DFT results

Crystal  Space group  System  Theory  Electron affinity [eV]
Cd5TeSe4  P3m1  (11-20) surface, ending in Cd5TeSe4 over Cd5TeSe4, from the bulk band edges  r2SCAN+rVV10  4.88
HfZrO4  I41md  (211) surface, ending in O over Hf, O, O and Zr, from the bulk band edges  HSE06  2.17
Cs3Cr2Cl9(10-11)  P6_3/mmc, #194  top layer Cl, then Cs, from the bulk band edges  HSE06  3.22
PbAlO(BO3)  Pnma, #62  (100)-oriented surface, top layer O (out of 3 O), then B, 2 O (out of 3 O) and O, from the bulk band edges  HSE06  3.58